{"formula": "Co1 H3 Li1", "sg": "Pm-3m", "xc": "r2SCAN", "formation enthalpy [eV atom⁻¹]": -0.24}